Computed values

free-standing (101) slab of polar orthorhombic (Pca21) ZrO2 with 8 cation layers, polar c axis, 3 O adsorbed as peroxide per 37 Å² cell on each surface | r2SCAN+rVV10 (remark: not checked against measurements; rough) | E(triplet) − E(singlet) 3.4 eV